{"formula": "Li2SrHgF8", "sg": "P-1", "xc": "r²SCAN", "energy above the convex hull [meV/atom]": 63, "cohesive energy of the solid [eV per atom]": 3.54, "volumetric mass density [g cm⁻³]": 4.57, "formation energy with SOC [eV per atom]": -2.511}
{"formula": "Mg3CdBr8", "sg": "R-3m, rhombohedral", "xc": "r2SCAN+rVV10", "energy above the convex hull [meV/atom]": 5, "cohesive energy of the solid [eV per atom]": 3.09, "volumetric mass density [g cm⁻³]": 4.19}